Within r2SCAN+rVV10, the reaction AlCl3 → AlCl2* + Cl* (dissociative adsorption) on bare wurtzite ZnO(10-10) (A$_{cell}$ = 1.34 nm²) is found to have an equilibrium length of the product's newly created Al-O bond of 1.79 Å and an equilibrium length of the product's newly created Cl-Zn bond of 2.38 Å. An N atom (in C12H29N3Ta; bonded to C and Ta, and to Hf of the surface) of the adsorbed product of the step O-H* + Ta(NtBu)(NEt2)3 → O-Ta(NtBu)(NEt2)2* + HNEt2 on hydroxylated m-HfO$_2$(-111) slab with 2.3 singly coordinated and 2.3 bridge-bonded OH groups per nm² of surface (θ = 0.76 nm⁻²) was studied in r2SCAN on r2SCAN+rVV10 geometries (remark: the product may have lower forms), where its ground-state Bader charge of N equals -1.37 e, its Bader charge of N with the core hole (hole charge included) equals -1.22 e and its change in adsorbate Bader electron population from the ground state to the core-hole state (overestimates electron transfer) equals 0.30. Within RPBE//r2SCAN+rVV10, the etch step (*N)2SiF2 + HF(g) → (*N)SiF3 + *NH (HF breaking the Si-N back bond; once the site has reacted with 1 HF) on amorphous Si3N4 with 4.3 NH2 and 4.3 NH per nm² (at the Si that starts bonded to F at 1.59, F at 1.60, N at 1.72 and N at 1.73 Å, whose 1.72 Å bond breaks, 1.16 nm² cell) (remark: not checked against measurements; one patch of a glass that a learned potential made; one site of one small amorphous model; the surface is metastable, as it has a lower form) is found to have an energy change on adsorption of the intact reactant (negative if bound) of -0.40 eV and a reaction energy ΔE at the best site identified (product minus isolated reactants) of -1.25 eV. The band of the Mo-Cl stretch of Cl bonded to Mo (mixed with the skeletal bend at Mo bonded to Cl, Ge and two O; one mode per cell) at the reacting site after the step Ge-H* + MoO2Cl2 → Ge-MoO2Cl* + HCl on hydrogen-terminated germanium (111) with one hydrogen atom on every surface atom (1.2 nm² per periodic cell) was studied in DFT-PBEsol (remark: the product may have lower forms), where its average bond length for the stretching mode equals 2.249 Å.